Computed values

| Crystal | Method | Result |
|---|---|---|
| Σ5(210) symmetric tilt grain boundary of Al with segregated Ca and Zn | Our DFT code (PBE) | grain boundary energy -0.203 J m-2; work per unit area to separate the interface into two free surfaces 1.53 J m-2; segregation energy E_seg -0.822 eV per solute |
| Al Σ5(310) with two Ni | VASP (PBEsol) | grain boundary energy -0.124 J m-2; segregation energy E_seg -0.549 eV per solute; grain-boundary expansion eGB 0.930 angstrom |
| B-doped Ir Σ5(310) grain boundary | Our DFT code (PBE) | grain boundary energy 0.456 J m-2; segregation energy E_seg -1.62 eV per solute; strengthening/embrittling energy (positive if embrittling) 0.255 eV per solute; weakest-bound solute segregation energy -1.62 eV |
| Fe Σ5(210) with S and Y | spin-polarised PBE | grain boundary energy -1.79 J m-2; segregation energy E_seg -1.93 eV per solute; weakest-bound solute segregation energy -1.84 eV; grain-boundary expansion eGB 2.00 angstrom |
| Σ5(210) symmetric tilt grain boundary of W with segregated B and N | Our DFT code (PBE) | grain boundary energy -2.75 J m-2; work per unit area to separate the interface into two free surfaces 5.21 J m-2; grain-boundary expansion eGB 0.665 angstrom |
| Ni Σ5(100) twist with two S | Our DFT code (PBE) | grain boundary energy -0.582 J m-2; segregation energy E_seg -1.63 eV per solute; strengthening/embrittling energy (positive if embrittling) 1.68 eV per solute |
| Bi-doped Ni Σ5(310) grain boundary | DFT-PBE | grain boundary energy -0.117 J m-2; segregation energy E_seg -1.70 eV per solute; strengthening/embrittling energy (positive if embrittling) 1.78 eV per solute; weakest-bound solute segregation energy -1.70 eV |
| W Σ5(310) GB + 2C | Our DFT code (PBE) | grain boundary energy -0.422 J m-2; strengthening/embrittling energy (positive if embrittling) 0.481 eV per solute; grain-boundary expansion eGB 0.426 angstrom |